DFT results

compound; case; theory; remark; result
amorphous Ga-Zn oxide (Ga:Zn = 5:1); "O atom (bonded to 3 Ga; to 4 Ga without the defect; 2.28 Å from the defect) at an O vacancy (charge 0; the missing O was bonded to 3 Ga; nearest metals Ga at 1.5 Å, Ga at 1.9 Å, Ga at 2.5 Å, Ga at 3.1 Å and Ga at 3.5 Å)"; LAK on r2SCAN geometries; "such values missed their lab check; a learned potential made the glass"; quadrupole coupling C_Q of ¹⁷O 4.77 MHz
a-InGaZnO4 model prepared by cooling at 270 K/ps; O atom (bonded to 2 In, 1 Ga and 1 Zn at 1.90 to 2.23 Å), quenched sample no. 1, free of defects; HSE06 on r2SCAN geometries; "such values missed their lab check; a learned potential made the glass"; quadrupole coupling C_Q of ¹⁷O 2.30 MHz
amorphous 3:2:1 indium-gallium-zinc oxide; "O atom (bonded to 2 Ga and 1 Zn; 3.99 Å from the defect) at an O vacancy (charge 0; the missing O was bonded to 2 In and 2 Ga; nearest metals In at 1.9 Å, Ga at 2.2 Å, In at 2.3 Å, Ga at 2.4 Å and In at 2.9 Å)"; LAK on r2SCAN geometries; "such values missed their lab check; a learned potential made the glass; the sign means little, as η is near 1"; quadrupole coupling C_Q of ¹⁷O -3.88 MHz
amorphous 2:1:1 indium-gallium-zinc oxide; O atom (bonded to 4 In at 2.13 to 2.22 Å), quenched sample no. 4, free of defects; HSE06 on r2SCAN geometries; "such values missed their lab check; a learned potential made the glass"; quadrupole coupling C_Q of ¹⁷O 1.47 MHz
amorphous In-Zn oxide (In:Zn = 5:1); "O atom (bonded to 3 In and 1 Zn; 2.29 Å from the defect) at interstitial H (charge -1; as H on metal; nearest metals In at 1.9 Å, In at 2.0 Å, In at 2.2 Å, In at 3.2 Å and Zn at 3.3 Å)"; r2SCAN; "such values missed their lab check; a learned potential made the glass; usually not the lowest form at this charge"; "quadrupole coupling C_Q of ¹⁷O 1.62 MHz; field-gradient asymmetry η 0.87"
amorphous 1:3:2 indium-gallium-zinc oxide; O atom (bonded to 3 Ga and 1 Zn at 1.89 to 2.08 Å), quenched sample no. 3, free of defects; HSE06 on r2SCAN geometries; "such values missed their lab check; a learned potential made the glass"; quadrupole coupling C_Q of ¹⁷O 1.69 MHz
amorphous In2O3; "O atom (bonded to 4 In; 3.89 Å from the defect) at interstitial H (charge +1; as a hydroxyl; nearest metals In at 2.6 Å, In at 2.6 Å, In at 2.7 Å, In at 3.1 Å and In at 3.3 Å)"; HSE06 on r2SCAN geometries; "such values missed their lab check; a learned potential made the glass"; quadrupole coupling C_Q of ¹⁷O -2.10 MHz
amorphous In-Ga-Zn oxide (In:Ga:Zn = 3:1:2); "O atom (bonded to 3 In and 1 Ga; 2.80 Å from the defect) at an O vacancy holding one H (charge +1; as H on metal; the missing O was bonded to 2 In, 1 Ga and 1 Zn; nearest metals In at 2.0 Å, In at 2.2 Å, Ga at 2.3 Å, Zn at 2.9 Å and Ga at 3.3 Å)"; LAK on r2SCAN geometries; "such values missed their lab check; a learned potential made the glass"; quadrupole coupling C_Q of ¹⁷O -2.62 MHz
amorphous 2:1:2 indium-gallium-zinc oxide; O atom (bonded to 1 Ga and 3 Zn at 1.84 to 2.12 Å), quenched sample no. 3, free of defects; r2SCAN; "such values missed their lab check; a learned potential made the glass"; "quadrupole coupling C_Q of ¹⁷O -2.71 MHz; field-gradient asymmetry η 0.77"
amorphous 5:1:6 indium-gallium-zinc oxide; O atom (bonded to 3 In and 1 Zn at 1.98 to 2.38 Å), quenched sample no. 2, free of defects; r2SCAN; "such values missed their lab check; a learned potential made the glass"; "quadrupole coupling C_Q of ¹⁷O -1.71 MHz; field-gradient asymmetry η 0.37"
indium gallium oxide (amorphous, 1 In per 5 Ga); "O atom (bonded to 2 In and 1 Ga; 3.17 Å from the defect) at interstitial H (charge -1; as H on metal; nearest metals Ga at 1.7 Å, In at 2.3 Å, Ga at 2.5 Å, In at 2.8 Å and In at 3.1 Å)"; LAK on r2SCAN geometries; "such values missed their lab check; a learned potential made the glass; usually not the lowest form at this charge"; quadrupole coupling C_Q of ¹⁷O 5.44 MHz
amorphous 4:2:3 indium-gallium-zinc oxide; O atom (bonded to 2 In and 1 Ga at 1.87 to 2.19 Å), quenched sample no. 1, free of defects; HSE06 on r2SCAN geometries; "such values missed their lab check; a learned potential made the glass"; quadrupole coupling C_Q of ¹⁷O 4.68 MHz
amorphous 2:1:3 indium-gallium-zinc oxide; "O atom (neighbours Ga at 1.88 Å (which has 4 O), Zn at 1.98 Å (4 O), Zn at 2.12 Å (3 O), In at 2.29 Å (6 O); 2.55 Å from the defect) at an O vacancy holding two H (charge 0; as two H on metals; the missing O was bonded to 1 In, 1 Ga and 2 Zn; nearest metals Ga at 1.9 Å, Zn at 2.1 Å, Zn at 2.1 Å, In at 2.4 Å and Zn at 3.3 Å)"; HSE06 on r2SCAN geometries; "such values missed their lab check; a learned potential made the glass"; "quadrupole coupling C_Q of ¹⁷O 3.57 MHz; field-gradient asymmetry η 0.85"
indium zinc oxide (amorphous, 2 In per 1 Zn); "O atom (bonded to 3 In and 1 Zn; 3.58 Å from the defect) at an O vacancy holding one H (charge +1; as H on metal; the missing O was bonded to 3 In; nearest metals In at 1.8 Å, In at 2.1 Å, In at 3.5 Å, In at 3.6 Å and In at 3.6 Å)"; r2SCAN; "such values missed their lab check; a learned potential made the glass; includes a lasting rearrangement of the glass"; "quadrupole coupling C_Q of ¹⁷O 4.88 MHz; field-gradient asymmetry η 0.54"
amorphous In-Ga oxide (In:Ga = 1:1); "O atom (bonded to 1 In and 2 Ga; 1.70 Å from the defect) at interstitial H (charge -1; as a hydroxyl; nearest metals Ga at 2.5 Å, Ga at 2.5 Å, Ga at 2.5 Å, In at 2.5 Å and Ga at 3.1 Å)"; LAK on r2SCAN geometries; "such values missed their lab check; a learned potential made the glass; metals trap two of the electrons, and in HSE06 such forms are almost never as stable as charge +1; includes a lasting rearrangement of the glass; the sign means little, as η is near 1"; quadrupole coupling C_Q of ¹⁷O 3.47 MHz
amorphous In-Ga oxide (In:Ga = 3:1); "O atom (bonded to 3 In; 2.54 Å from the defect) at an O vacancy holding one H (charge -1; as H on metal; the missing O was bonded to 4 In; nearest metals Ga at 1.6 Å, In at 2.2 Å, In at 2.3 Å, In at 2.6 Å and In at 3.7 Å)"; HSE06 on r2SCAN geometries; "such values missed their lab check; a learned potential made the glass; it may ionize in a larger cell; metals trap two of the electrons, and in HSE06 such forms are almost never as stable as charge +1"; quadrupole coupling C_Q of ¹⁷O 5.07 MHz
indium zinc oxide (amorphous, 1 In per 1 Zn); "O atom (bonded to 4 In; 3.93 Å from the defect) at an O vacancy (charge +2; the missing O was bonded to 2 In and 2 Zn; nearest metals Zn at 2.3 Å, In at 2.5 Å, In at 2.7 Å, Zn at 3.1 Å and Zn at 3.2 Å)"; HSE06 on r2SCAN geometries; "such values missed their lab check; a learned potential made the glass"; quadrupole coupling C_Q of ¹⁷O 1.52 MHz
amorphous 1:1:2 indium-gallium-zinc oxide; O atom (bonded to 2 Ga and 1 Zn at 1.84 to 1.97 Å), quenched sample no. 6, free of defects; LAK on r2SCAN geometries; "such values missed their lab check; a learned potential made the glass"; quadrupole coupling C_Q of ¹⁷O 5.40 MHz
indium zinc oxide (amorphous, 1 In per 3 Zn); "O atom (neighbours Zn at 1.94 Å (which has 4 O), Zn at 2.05 Å (5 O), In at 2.09 Å (5 O), In at 2.24 Å (5 O); 2.53 Å from the defect) at interstitial H (charge -1; as H on metal; nearest metals Zn at 1.6 Å, Zn at 1.8 Å, In at 2.2 Å, Zn at 2.6 Å and Zn at 3.4 Å)"; LAK on r2SCAN geometries; "such values missed their lab check; a learned potential made the glass; usually not the lowest form at this charge; includes a lasting rearrangement of the glass"; "quadrupole coupling C_Q of ¹⁷O -2.19 MHz; field-gradient asymmetry η 0.33"
amorphous In-Ga-Zn oxide (In:Ga:Zn = 3:1:1); "O atom (bonded to 2 In and 2 Zn; 2.56 Å from the defect) at interstitial H (charge -1; as H on metal; nearest metals In at 1.9 Å, In at 1.9 Å, Ga at 2.7 Å, Zn at 3.0 Å and Zn at 3.0 Å)"; r2SCAN; "such values missed their lab check; a learned potential made the glass; usually not the lowest form at this charge; includes a lasting rearrangement of the glass"; "quadrupole coupling C_Q of ¹⁷O -2.19 MHz; field-gradient asymmetry η 0.88"
amorphous 5:1:3 indium-gallium-zinc oxide; "O atom (bonded to 3 In and 2 Zn; 3.04 Å from the defect) at interstitial H (charge +1; as a hydroxyl; nearest metals In at 2.5 Å, In at 2.6 Å, In at 2.7 Å, In at 2.7 Å and In at 3.0 Å)"; LAK on r2SCAN geometries; "such values missed their lab check; a learned potential made the glass"; quadrupole coupling C_Q of ¹⁷O 1.37 MHz
gallium zinc oxide (amorphous, 1 Ga per 1 Zn); O atom (bonded to 1 Ga and 2 Zn at 1.80 to 1.95 Å), quenched sample no. 2, free of defects; r2SCAN with semicore states; "such values missed their lab check; a learned potential made the glass"; quadrupole coupling C_Q of ¹⁷O 4.29 MHz
amorphous 1:1:4 indium-gallium-zinc oxide; O atom (bonded to 1 Ga and 3 Zn at 1.80 to 2.36 Å), quenched sample no. 1, free of defects; r2SCAN; "such values missed their lab check; a learned potential made the glass"; "quadrupole coupling C_Q of ¹⁷O -3.57 MHz; field-gradient asymmetry η 0.72"
amorphous In-Ga-Zn oxide (In:Ga:Zn = 1:2:1); "O atom (bonded to 2 In and 1 Ga; 2.76 Å from the defect) at interstitial H (charge -1; as H on metal; nearest metals Zn at 1.7 Å, In at 2.0 Å, In at 2.6 Å, Zn at 3.0 Å and Ga at 3.1 Å)"; LAK on r2SCAN geometries; "such values missed their lab check; a learned potential made the glass; usually not the lowest form at this charge"; quadrupole coupling C_Q of ¹⁷O 4.09 MHz